Simulation summary

CSbTa2 (P6_3/mmc) by DFT-r2SCAN → formation enthalpy -0.37 eV per atom
Ti2MoSn (Ama2) by AM05 (remark: doubtful: it includes the strain energy of another functional's geometry) → formation enthalpy -0.29 eV per atom